Calculated properties

Within LAK on r2SCAN geometries, an O atom (bonded to 2 In and 2 Zn at 1.96 to 2.41 Å) in a-InGaZnO₄ model prepared by cooling at 3 K/ps (defect-free, quenched sample 2) (remark: such values missed their lab check; a learned potential made the glass) is found to have a ¹⁷O QCC (C_Q) of 2.45 MHz.